| crystal | space group | system | functional | remark | result |
|---|---|---|---|---|---|
| tungstenite (tungsten disulphide) | P6_3/mmc, No. 194 | W-site Ga | r2SCAN+rVV10 with HSE06 band edges | further charges may be stable | no-phonon line energy for electron trapping by the defect in charge state 0 1.08 eV; reorganisation energy λ for electron capture by a centre of charge 0 0.07 eV; emission peak energy for radiative electron capture in charge state 0 1.01 eV; free-to-bound emission linewidth at 300 K (electron capture in charge state 0) 0.14 eV |
| NaAgZnF4 | Imma, No. 74 | H at an interstitial site | r2SCAN with HSE06 band edges | - | ZPL position for hole capture by a center of charge 0 2.71 eV; relaxation energy for hole capture in charge state 0 1.97 eV |
| Ga2SbSe4 | P4/nnc | I on Se's site | r2SCAN+rVV10 with HSE06 band edges | - | ZPL position for hole capture by a center of charge -3 1.55 eV; relaxation energy for hole capture in charge state -3 0.21 eV; mean phonon energy ħω for hole capture at q = -3 18 meV; lower-bound Huang-Rhys factor for capture of a hole by the defect with charge -3 11.4; classical barrier for nonradiative hole capture in charge state -3 2.13 eV; PL peak position for radiative hole capture by the -3 charge state 1.34 eV |
| Na2PdO2 | Immm, No. 71 | O-site N | r2SCAN with HSE06 band edges | - | ZPL position for hole capture by a center of charge -1 2.08 eV; relaxation energy for hole capture in charge state -1 0.38 eV; mean phonon energy ħω for hole capture at q = -1 56 meV; lower-bound Huang-Rhys factor for capture of a hole by the defect with charge -1 6.7; classical barrier for nonradiative hole capture in charge state -1 1.91 eV; PL peak position for radiative hole capture by the -1 charge state 1.70 eV |
| beta-Si3N4 | P63/m | Pt on Si's site | DFT-HSE06 | - | ZPL position for hole capture by a center of charge -2 3.27 eV; relaxation energy for hole capture in charge state -2 0.90 eV; mean phonon energy ħω for hole capture at q = -2 72 meV; lower-bound Huang-Rhys factor for capture of a hole by the defect with charge -2 12.4; classical barrier for nonradiative hole capture in charge state -2 1.57 eV; PL peak position for radiative hole capture by the -2 charge state 2.37 eV |
| Mg2P2Se6 | R-3, No. 148 | P vacancy | r2SCAN+rVV10 with HSE06 band edges | - | ZPL position for hole capture by a center of charge 0 1.69 eV; relaxation energy for hole capture in charge state 0 0.51 eV; mean phonon energy ħω for hole capture at q = 0 23 meV; lower-bound Huang-Rhys factor for capture of a hole by the defect with charge 0 22.4; classical barrier for nonradiative hole capture in charge state 0 0.68 eV; PL peak position for radiative hole capture by the 0 charge state 1.18 eV |
| SbOF3 | P-1 | Si on Sb's site, site 2i at 0.03 0.03 0.21 | r2SCAN+rVV10 with HSE06 band edges | further charges may be stable | no-phonon line energy for electron trapping by the defect in charge state 0 2.24 eV; reorganisation energy λ for electron capture by a centre of charge 0 2.30 eV; mean phonon energy E_ph for capture of an electron by the 0 charge state 60 meV; classical activation energy for non-radiative electron capture by a centre of charge 0 0.00 eV |
| Ba2Y(CO3)2F3 | Pbcn, No. 60 | O-site Cl, crystallographic site 8d, x/a = 0.09, y/b = 0.48, z/c = 0.89 | r2SCAN with HSE06 band edges | further charges may be stable | ZPL position for hole capture by a center of charge -1 3.96 eV; relaxation energy for hole capture in charge state -1 1.95 eV; mean phonon energy ħω for hole capture at q = -1 89 meV; classical barrier for nonradiative hole capture in charge state -1 0.52 eV; PL peak position for radiative hole capture by the -1 charge state 2.01 eV; PL FWHM (300 K, hole capture, initial charge -1) 1.01 eV |